Computed values

BaBi2O4 (R-3m), sheet, 1 layer by PBEsol+D3(BJ) -> calculated band gap 2.95 eV
CdHgS2 (No. 26), Sb_S defect (site 2 of 2), 1 out of 16 by r2SCAN -> substitution energy 2.27 eV
AgCu2Sn4 (R-3m) by SOGGA (remark: doubtful: it includes the strain energy of another functional's geometry) -> formation energy -0.05 eV/atom
BaNiCu2 (R-3m), (11-20) surface, 6.2 Å film by HISS (remark: doubtful: it includes the strain energy of another functional's geometry) -> surface energy 0.84 J/m2
Ta2NbMoC3 (No. 160), Mn_Ta defect (3-fold site), 1 out of 8 by HSE06 -> density of states within about 0.4 eV of the Fermi level 0.242 states/eV per atom, spin polarisation near the Fermi level 2.33 %, net spin moment of the cell 4.168 μB, largest spin moment on one atom 3.868 μB
2H-tantalum diselenide, Fe_Ta defect, 1 out of 8 by rVV10 -> lattice constant a 3.470 Å, lattice constant c 12.99 Å, mean distance from the doped site to its 6 nearest neighbours 2.517 Å, change in volume per atom -2.021 %
BeCu2SnSe4 (No. 82), Ni_Cu defect (site 1 of 2), 1 out of 8 by r2SCAN -> lattice constant a 5.610 Å, lattice constant c 10.94 Å, mean distance from the doped site to its 4 nearest neighbours 2.392 Å, change in volume per atom -0.253 %
K2CdO2 (Pbcn), (010) surface, 12.3 Å film by PBEsol -> surface energy 0.59 J/m2
SrPdSb (No. 194), neutral Sb_i defect, simulation box of 24 atoms by r2SCAN (remark: doubtful) -> density of states within about 0.4 eV of the Fermi level 0.339 states/eV per atom
NbMo3Se6Te2 (No. 1), Cl_Se defect (site 1 of 6), 1 out of 12 by HSE06+D3(BJ) (remark: doubtful: the average over energy may be far from the value at the Fermi level itself, and can even change the other way) -> density of states within about 0.4 eV of the Fermi level 0.285 states/eV per atom
SrMg8Zn4 (No. 139) by PBEsol -> density of states within about 0.4 eV of the Fermi level 0.404 states/eV per atom
TaMnRuGa (F-43m), (110) surface, 4.3 Å film by r2SCAN -> calculated band gap 0.00 eV
tetragonal silver gallium sulfide (1 1 0), 8.0 Å thick film by LDA (remark: doubtful: it includes the strain energy of another functional's geometry) -> surface energy 0.55 J/m2
Zr3Pd4Sb4 (No. 1), neutral V_Zr defect (11-fold site), 33-atom simulation cell, with respect to the elemental phases by HSE06 (remark: doubtful: it includes the strain energy of another functional's geometry) -> formation energy 3.34 eV
BaSr2RhO5 (0 1 0) (No. 71), 5.9 Å thick film by optPBE-vdW -> density of states within about 0.2 eV of the Fermi level 0.466 states/eV per atom, spin polarisation near the Fermi level -56.73 %, largest spin moment on one atom 0.481 μB
KOsOBr4, sheet by PBEsol -> density of states within about 0.4 eV of the Fermi level 0.713 states/eV per atom
Pd2Te2SeS (No. 4) by PBEsol -> lattice constant a 6.021 Å, lattice constant b 7.297 Å, lattice constant c 6.056 Å, density 7.229 g/cm³, mean distance to the nearest neighbour 2.439 Å, β of the conventional cell 91.23 °
Ti4CuGaN2 (No. 187), neutral Cu_i defect, 32-atom simulation cell, with respect to the elemental phases by PET-OMat-S (machine-learned potential) -> formation energy -0.27 eV
nickel aluminate (NiAl2O4) (No. 141), Hg_Al defect, 1 out of 8 by PBEsol (remark: doubtful) -> substitution energy 8.12 eV
AuCuSn2 (No. 156), In_Sn defect (site 4 of 8), 1 out of 24 by PBEsol -> density of states within about 0.4 eV of the Fermi level 0.339 states/eV per atom
boron monoselenide (BSe) (No. 160) by HSE06+D3 -> calculated band gap 2.81 eV
Mg4AuZn3 (10-10) (No. 166), 4.0 Å thick film by PBEsol -> calculated band gap 0.00 eV
TiTaAl4 (No. 119), Sn_Al defect (next to 8 Al and 4 Ti), 1 out of 16 by r2SCAN -> lattice constant a 3.972 Å, lattice constant c 24.49 Å, mean distance from the doped site to its 12 nearest neighbours 2.854 Å, change in volume per atom 1.964 %
BaNbRhAs2 (No. 119) by MACE-MPA-0 (machine-learned potential) -> elastic constant C44 26.32 GPa, Poisson's ratio (Hill average) 0.350, longitudinal speed of sound in a polycrystal 4.111 km/s, transverse speed of sound in a polycrystal 1.976 km/s, elastic Debye temperature 231.3 K
Ag2Cu3Al2 (No. 160), neutral C_i defect, simulation box of 28 atoms by PBEsol -> density of states within about 0.4 eV of the Fermi level 0.312 states/eV per atom
La2Pd4GeAs3 (P-4m2), neutral As interstitial, 30-atom cell, from the pure elements by PBEsol -> formation energy 2.43 eV
Cd3SnS4 (No. 123), neutral Sn_Cd defect (site 2 of 2), simulation box of 32 atoms by PBEsol -> density of states within about 0.4 eV of the Fermi level 0.157 states/eV per atom
Na2LiRhCl6 (No. 146), neutral Rh_Na defect (site 2 of 2), 30-atom simulation cell, with respect to the elemental phases by r2SCAN -> formation energy 4.21 eV
NiGaSnSiO6 (No. 146) by optB86b-vdW+SOC -> density of states within about 0.4 eV of the Fermi level 0.338 states/eV per atom, largest spin moment on one atom 1.464 μB, largest orbital moment on one atom, in size 0.137 μB
Cr2Mn3Al (No. 123) by HISS -> calculated band gap 0.00 eV
HgPbO3 (11-20) (No. 148), 11.6 Å thick film by r2SCAN -> calculated smallest direct gap 0.360 eV
Fe6Co, (11-20) film, roughly 10 Å in thickness, corresponding to a {321} face of the cubic parent by PBEsol -> density of states within about 0.2 eV of the Fermi level 0.974 states/eV per atom, spin polarisation near the Fermi level -6.86 %, largest spin moment on one atom 2.746 μB